{"formula": "BiCuO(AsO₄)", "sg": "P1̄", "xc": "r2SCAN meta-GGA", "Pugh's ductility index (B/G)": 1.70, "P-wave velocity VP [km/s]": 3.60, "shear-wave speed cs [km/s]": 2.07, "average acoustic velocity [km/s]": 2.30, "Debye temperature (ΘD) [K]": 285, "minimum lattice thermal conductivity κ_min [W/m-K]": 0.75}